First-principles data

r2SCAN run on LiV₂N₃ (lithium vanadium nitride) (Cmcm), (001) surface plane finished: surface energy = 0.6 J/m²
r2SCAN run on CsCl-type ScPd finished: resistivity at 300 K of a square wire 8 nm wide in r2SCAN, with any correction for spin-orbit coupling = 16.5 μΩ cm, Drude lifetime of the electrons at 300 K in r2SCAN, with any correction for spin-orbit coupling = 9.9 fs, phonon-limited resistivity at 77 K by Ziman's formula in r2SCAN, with any correction for spin-orbit coupling = 2.21 μΩ cm, plasma energy in r2SCAN, with any correction for spin-orbit coupling = 6.77 eV, rise of the phonon-limited resistivity with temperature at 300 K in r2SCAN, with any correction for spin-orbit coupling = 0.346 % per K, ratio of the highest to the lowest resistivity by direction in r2SCAN, with any correction for spin-orbit coupling = 1.00
derived from AMSET without the carriers' screening of phonons (r²SCAN's bands fitted to HSE06's, with spin-orbit coupling), and from the phonons' Boltzmann equation (r²SCAN+rVV10) run on K₂SrMgSb₂ (potassium strontium magnesium antimonide) (Pmc2₁) finished: peak figure of merit with electrons at 600 K for the lattice scaled from 300 K = 0.221
r2SCAN run on CrTi₂Te₄ (chromium titanium telluride) (C2/m) finished: shear modulus = 33 GPa, Young's modulus = 82 GPa
Boltzmann equation in r²SCAN+U run on ZnMnTi₂O₆ (zinc manganese titanium oxide) (R3) (remark: without scattering by spins) finished: ratio of the best direction's lattice thermal conductivity to the worst's at 300 K by the Boltzmann equation in r2SCAN+U = 1.23, lattice thermal conductivity in its worst direction at 300 K by the Boltzmann equation in r2SCAN+U = 5.16 W/(m K), mean lattice thermal conductivity in r2SCAN+U at 300 K = 5.93 W/(m K)
r2SCAN run on SrPd₂Ge₂ (strontium palladium germanide) (I4/mmm) finished: resistivity at 300 K = 31 μΩ cm
r²SCAN+rVV10 run on BaAl₂Se₄ (barium aluminum selenide) (Cccm) finished: shear modulus = 19 GPa, Young's modulus = 49 GPa
r²SCAN+U run on Cu₂Mg(PO₄)₂ (P1̄) finished: formation energy = -2.1 eV per atom